Calculated properties

Crystal	Symmetry	Theory	Mean surface energy of the equilibrium shape [J/m²]	Share of the equilibrium shape on its main form of face [%]	Flatness of the equilibrium shape	Elongation of the equilibrium shape	Sphericity of the equilibrium shape	Formation energy of a 5 nm particle [eV per atom]
hexagonal NaMo3Se3	P6_3/m, hexagonal	r²SCAN+rVV10	0.40	85	1	4.44	0.73	-0.654